Compound & Method & Remark & Result \\
\hline
a-ZrO₂–Tl₃Nb interface & DFT (r2SCAN) & a learned potential made the glass & work function of the separated electrode 3.634 eV; work of adhesion Wad for rigid separation 0.448 J m-2 \\
Fm-3m SnTe(111) on P63/m Sr3GaN3(0001) & r2SCAN+rVV10 & - & work of separation W_sep 0.74 J m-2; shortest nearest-neighbor distance across the interface 2.21 Å; interface dipole 1.59 eV \\
BiFeO₃(112̄0) on a K₂Te(110) substrate & r2SCAN+rVV10 with HSE06 band edges & - & valence band discontinuity ΔEv (positive if higher in the film) -0.89 eV; conduction band discontinuity ΔEc (positive if higher in the film) -0.29 eV \\
ZnSnSb₂(110) on a HgCdTe₂(100) [zincblende (110)] substrate, lattice match 2 & r2SCAN+rVV10 with HSE06 band edges & not checked against measurements & valence band discontinuity ΔEv (positive if higher in the film) 0.48 eV; conduction band discontinuity ΔEc (positive if higher in the film) 0.41 eV \\
Fe₃Sn/Ge(100) interface & r2SCAN with HSE06 band edges & this method failed its lab check & Schottky barrier height for electrons 0.56 eV; Schottky barrier height for holes 0.09 eV \\
Fm-3m Rh(100) on Fm-3m NiO(100) & r2SCAN+rVV10 & this method failed a lab check: work of separation & work of separation W_sep 1.95 J m-2 \\
Hf₂Si/Si(100) interface, with interfacial Ag & r2SCAN with HSE06 band edges & this method failed its lab check & Schottky barrier height for electrons 0.41 eV; Schottky barrier height for holes 0.70 eV \\
NbN(100)–monolayer HfSe₂ interface & r2SCAN+rVV10 with HSE06 band edges & this method failed a lab check: a barrier's change between two contacts, against spectra & Schottky barrier height for electrons 0.163 eV; Schottky barrier height for holes 0.973 eV \\
2D heterostructure PtTe₂/MoSe₂ & r2SCAN+rVV10 with HSE06 band edges & - & conduction band discontinuity ΔEc (positive if higher in the top layer) -0.159 eV \\
Cd(0001) bonded to zircon-type ZrSiO₄(100) & r2SCAN+rVV10 & - & equilibrium interface separation deq 2.50 Å \\
a-Zr₀.₉Ga₀.₁O₁.₉₅/4H-SiC gate stack & dielectric-dependent PBE0 & a learned potential made the glass & calculated dielectric film band gap (Eg) 5.646 eV \\
Pd₃Sn/AlN(0001) interface & DFT (r2SCAN) & - & interfacial energy γ 2.13 J m-2 \\